Calculated properties

| Compound | Symmetry | Functional | Result |
|---|---|---|---|
| Y6PtP2Se3 | C2/m | DFT (r2SCAN) | mean Bader basin volume (Y) 15.5 Å³; mean Bader basin volume (Pt) 34.6 Å³; mean Bader basin volume (P) 30.8 Å³; mean Bader basin volume (Se) 32.3 Å³ |
| chromium iridium silicide Cr5Ir6Si | Immm | DFT (r2SCAN) | mean Bader basin volume (Cr) 9.4 Å³; mean Bader basin volume (Ir) 17.8 Å³; mean Bader basin volume (Si) 8.2 Å³ |
| sodium barium scandium fluoride NaBaScF6 | P-31c | DFT (r2SCAN) | mean Bader basin volume (Na) 7.9 Å³; mean Bader basin volume (Ba) 26.7 Å³; mean Bader basin volume (Sc) 8.1 Å³; mean Bader basin volume (F) 17.8 Å³ |
| YScRh2Ga4 | Amm2 | DFT (r2SCAN) | mean Bader basin volume (Y) 14.8 Å³; mean Bader basin volume (Sc) 11.7 Å³; mean Bader basin volume (Rh) 21.6 Å³; mean Bader basin volume (Ga) 17.1 Å³ |
| P2TeO7 | P-1 | DFT (r2SCAN) | mean Bader basin volume (P) 2.8 Å³; mean Bader basin volume (Te) 16.2 Å³; mean Bader basin volume (O) 15.6 Å³ |
| radium strontium arsenide RaSrAs6 | Cm | r2SCAN+rVV10 | mean Bader basin volume (Ra) 29.7 Å³; mean Bader basin volume (Sr) 20.8 Å³; mean Bader basin volume (As) 27.8 Å³ |
| VS2I2 | P-1 | r2SCAN+rVV10 | mean Bader basin volume (V) 9.8 Å³; mean Bader basin volume (S) 23.5 Å³; mean Bader basin volume (I) 40.3 Å³ |
| intermetallic AgAl6 | R-3m | DFT (r2SCAN) | mean Bader basin volume (Ag) 19.0 Å³; mean Bader basin volume (Al) 15.6 Å³ |
| intermetallic La2Mg2Zn15 | R-3m | DFT (r2SCAN) | mean Bader basin volume (La) 23.0 Å³; mean Bader basin volume (Mg) 6.2 Å³; mean Bader basin volume (Zn) 17.5 Å³ |
| HfFe3B2 | P6/mmm | DFT (r2SCAN) | mean Bader basin volume (Hf) 12.4 Å³; mean Bader basin volume (Fe) 10.8 Å³; mean Bader basin volume (B) 9.1 Å³ |
| Na3Br2Cl | Immm | r2SCAN+rVV10 | mean Bader basin volume (Na) 9.3 Å³; mean Bader basin volume (Br) 40.9 Å³; mean Bader basin volume (Cl) 36.1 Å³ |
| intermetallic Sc3Co7Zn2 | R-3m | DFT (r2SCAN) | mean Bader basin volume (Sc) 11.0 Å³; mean Bader basin volume (Co) 15.0 Å³; mean Bader basin volume (Zn) 14.0 Å³ |
| rhodium tin phosphide Rh5SnP | P4/mmm | DFT (r2SCAN) | mean Bader basin volume (Rh) 15.4 Å³; mean Bader basin volume (Sn) 14.2 Å³; mean Bader basin volume (P) 11.5 Å³ |
| rubidium cerium bismuth sulfide Rb3CeBi2S6 | C2/m | r2SCAN+rVV10 | mean Bader basin volume (Rb) 27.8 Å³; mean Bader basin volume (Ce) 20.7 Å³; mean Bader basin volume (Bi) 22.4 Å³; mean Bader basin volume (S) 32.7 Å³ |
| TlSbF4 | P21/c | DFT (r2SCAN) | mean Bader basin volume (Tl) 29.6 Å³; mean Bader basin volume (Sb) 17.9 Å³; mean Bader basin volume (F) 14.8 Å³ |
| intermetallic La2Pt3Sn5 | Cmc21 | DFT (r2SCAN) | mean Bader basin volume (La) 21.8 Å³; mean Bader basin volume (Pt) 25.5 Å³; mean Bader basin volume (Sn) 22.1 Å³ |
| SbTeCl | P63mc | r2SCAN+rVV10 | mean Bader basin volume (Sb) 24.0 Å³; mean Bader basin volume (Te) 38.9 Å³; mean Bader basin volume (Cl) 30.8 Å³ |
| Mo3B2 | Immm | DFT (r2SCAN) | mean Bader basin volume (Mo) 13.5 Å³; mean Bader basin volume (B) 8.7 Å³ |
| silver chromium plutonium oxide AgCrPuO6 | P-31c | r2SCAN+U | mean Bader basin volume (Ag) 15.6 Å³; mean Bader basin volume (Cr) 7.2 Å³; mean Bader basin volume (Pu) 13.4 Å³; mean Bader basin volume (O) 12.7 Å³ |
| intermetallic YHfCo2 | P4/mmm | DFT (r2SCAN) | mean Bader basin volume (Y) 15.4 Å³; mean Bader basin volume (Hf) 14.4 Å³; mean Bader basin volume (Co) 20.0 Å³ |
| indium tellurate (In2TeO6) | P321 | DFT (r2SCAN) | mean Bader basin volume (In) 11.7 Å³; mean Bader basin volume (Te) 8.4 Å³; mean Bader basin volume (O) 13.3 Å³ |
| intermetallic Ca5Pt4Au | P4/mmm | DFT (r2SCAN) | mean Bader basin volume (Ca) 12.7 Å³; mean Bader basin volume (Pt) 29.6 Å³; mean Bader basin volume (Au) 31.5 Å³ |
| intermetallic Sc4CuGaAl2 | R-3m | DFT (r2SCAN) | mean Bader basin volume (Sc) 12.3 Å³; mean Bader basin volume (Cu) 22.2 Å³; mean Bader basin volume (Ga) 25.9 Å³; mean Bader basin volume (Al) 26.1 Å³ |
| lanthanum palladium antimonide La2Pd6Sb3 | P-62m | DFT (r2SCAN) | mean Bader basin volume (La) 22.4 Å³; mean Bader basin volume (Pd) 20.9 Å³; mean Bader basin volume (Sb) 23.1 Å³ |
| intermetallic Cr2CoPt9 | P4/mmm | DFT (r2SCAN) | mean Bader basin volume (Cr) 9.5 Å³; mean Bader basin volume (Co) 9.8 Å³; mean Bader basin volume (Pt) 16.5 Å³ |
| C7H8O3 | P-1 | r2SCAN+rVV10 | mean Bader basin volume (C) 8.9 Å³; mean Bader basin volume (H) 5.7 Å³; mean Bader basin volume (O) 15.6 Å³ |
| intermetallic ScIrGa4 | Cmcm | DFT (r2SCAN) | mean Bader basin volume (Sc) 12.0 Å³; mean Bader basin volume (Ir) 22.7 Å³; mean Bader basin volume (Ga) 16.8 Å³ |
| BaCuBiAs | P4/nmm | r2SCAN+rVV10 | mean Bader basin volume (Ba) 27.9 Å³; mean Bader basin volume (Cu) 14.2 Å³; mean Bader basin volume (Bi) 38.1 Å³; mean Bader basin volume (As) 28.6 Å³ |
| Sc6Se2S | P21/c | DFT (r2SCAN) | mean Bader basin volume (Sc) 16.5 Å³; mean Bader basin volume (Se) 29.5 Å³; mean Bader basin volume (S) 24.2 Å³ |
| manganese palladium silicide Mn2Pd5Si | Pbam | DFT (r2SCAN) | mean Bader basin volume (Mn) 10.6 Å³; mean Bader basin volume (Pd) 16.6 Å³; mean Bader basin volume (Si) 11.6 Å³ |
| Ac2AsH2I | P-3m1 | DFT (r2SCAN) | mean Bader basin volume (Ac) 25.4 Å³; mean Bader basin volume (As) 34.0 Å³; mean Bader basin volume (H) 10.6 Å³; mean Bader basin volume (I) 42.8 Å³ |
| intermetallic Ti8CrBi2 | Immm | DFT (r2SCAN) | mean Bader basin volume (Ti) 14.5 Å³; mean Bader basin volume (Cr) 19.6 Å³; mean Bader basin volume (Bi) 31.8 Å³ |